r2SCAN run on cubic perovskite caesium cadmium bromide (remark: doubtful) finished: hole mass (harmonic mean over directions) = 1.310 m_e
PBEsol run on Sn2SiGeO8 (Pmmm) finished: hole mass (harmonic mean over directions) = 1.669 m_e
PBEsol+U run on K2LiVS4 (Fddd), +2% biaxial strain in the (001) plane finished: hole mass (harmonic mean over directions) = 1.832 m_e
LDA run on GeSiAs2O (Cc), -1.2% biaxial strain in the (100) plane finished: hole mass (harmonic mean over directions) = 0.462 m_e
LDA run on SnMoO5 (P2_1/m), +0.8% biaxial strain in the (001) plane (remark: doubtful) finished: hole mass (harmonic mean over directions) = 3.239 m_e
PBE run on CdSnAl4O8 (F-43m) (remark: doubtful) finished: hole mass (harmonic mean over directions) = 1.298 m_e
revPBE+D3 run on Bi2Sb2S3Se3 (R3m), +1.5% uniaxial strain along [1-100], other dimensions held (remark: doubtful) finished: hole mass (harmonic mean over directions) = 0.271 m_e
mBJ run on RbSO2F (rubidium fluorosulfite) (P2_1/m), -1% biaxial strain in the (001) plane (remark: doubtful) finished: hole mass (harmonic mean over directions) = 6.589 m_e
LDA run on C-type lanthana finished: hole mass (harmonic mean over directions) = 1.745 m_e
rSCAN run on Zn3SeTe2 (P3m1) finished: hole mass (harmonic mean over directions) = 0.240 m_e
vdW-DF-C09 run on Y2ScInN4 (R3m), -1.5% biaxial strain in the (0001) plane finished: hole mass (harmonic mean over directions) = 0.419 m_e
GFN1-xTB (tight binding) run on ordered W0.5Mo0.5S2, 2D form, -0.75% uniaxial strain in its plane, at right angles to a shortest lattice vector (remark: doubtful) finished: hole mass (harmonic mean over directions) = 1.211 m_e
LAK run on La2ScGaO6 (Fm-3m) (remark: doubtful) finished: hole mass (harmonic mean over directions) = 1.055 m_e
LDA run on La2PbTiO6 (R-3) (remark: doubtful) finished: hole mass (harmonic mean over directions) = 0.819 m_e
PBEsol run on Ca2TiSiO6 (P4/mmm), +1% uniaxial strain along [110], other dimensions held (remark: doubtful) finished: hole mass (harmonic mean over directions) = 1.067 m_e
LAK run on CaPt3O6 (Cmmm) (remark: doubtful) finished: hole mass (harmonic mean over directions) = 1.003 m_e
rev-vdW-DF2 run on ZrSnS3Se (P3m1), -0.75% biaxial strain in the (0001) plane finished: hole mass (harmonic mean over directions) = 0.305 m_e
PBE run on Co2SnWO7 (Cm) (remark: doubtful: the gap is so narrow that the bands may be inverted) finished: hole mass (harmonic mean over directions) = 4.572 m_e
GLLB-SC run on CdBe3SSe3 (R3m) finished: hole mass (harmonic mean over directions) = 0.500 m_e
PBEsol run on CuAlNBr (I212121) (remark: doubtful: the gap is so narrow that the bands may be inverted) finished: hole mass (harmonic mean over directions) = 1.218 m_e
PBE run on MgCd3S2Se2 (P3m1) finished: hole mass (harmonic mean over directions) = 0.358 m_e
PBEsol run on Zn6S5Se (P3m1), -3% biaxial strain in the (0001) plane, other dimensions held finished: hole mass (harmonic mean over directions) = 0.401 m_e, energy relative to the unstrained cell = 24.14 meV/atom, mean in-plane stress, positive in tension = -6.287 GPa
r2SCAN run on 3R-gallium(II) selenide, -2% biaxial strain in the (0001) plane finished: hole mass (harmonic mean over directions) = 0.351 m_e; vs lab value: GaSe (phase not stated): hole mass 0.5 m_e (density-of-states, approximate value, p-type, Hall constant)
SCAN run on ZnTlGaO4 (R3m), at 4.5 GPa finished: hole mass (harmonic mean over directions) = 0.894 m_e
PBE run on ordered Mg0.5Zn0.5Se (R3m) finished: hole mass (harmonic mean over directions) = 0.321 m_e, shear modulus (Hill average) = 20.18 GPa, Young's modulus (Hill average) = 53.35 GPa, elastic constant C11 = 82.06 GPa, elastic constant C12 = 35.69 GPa
PBE+D3 run on Ga3Al2P2Sb3 (Imm2) finished: hole mass (harmonic mean over directions) = 0.115 m_e, shear modulus (Hill average) = 36.50 GPa, Young's modulus (Hill average) = 90.69 GPa, Poisson's ratio (Hill average) = 0.242, Vickers hardness (empirical estimate) = 5.512 GPa
PBE+D3(BJ) run on ordered MoSe1.5Te0.5 (P3m1), -1.2% biaxial strain in the (0001) plane finished: hole mass (harmonic mean over directions) = 1.724 m_e, energy relative to the unstrained cell = 4.103 meV/atom, mean in-plane stress, positive in tension = -2.567 GPa
LDA run on Al4Se3S (P3m1) finished: hole mass (harmonic mean over directions) = 0.421 m_e
LDA run on ScBi2SbTe6 (R3m), +1.2% biaxial strain in the (0001) plane finished: hole mass (harmonic mean over directions) = 0.119 m_e
LAK run on LiGaO2 (lithium gallium oxide) (P4/mmm), -1.6% uniaxial strain along [001] (remark: doubtful) finished: hole mass (harmonic mean over directions) = 1.281 m_e
PBE run on K6TaNbO16 (C2), -2% biaxial strain in the (001) plane (remark: doubtful) finished: hole mass (harmonic mean over directions) = 4.180 m_e
AM05 run on Ga2AlSb3 (I-4m2) finished: hole mass (harmonic mean over directions) = 0.065 m_e, shear modulus (Hill average) = 30.84 GPa, Young's modulus (Hill average) = 76.86 GPa, elastic constant C11 = 96.58 GPa, elastic constant C12 = 18.75 GPa